Calculated properties

hexagonal PdTe, Bi_Pd, 6.25% Bi by DFT-r2SCAN → D(E) averaged from about 0.4 eV below to about 0.4 eV above EF 0.522 states/eV per atom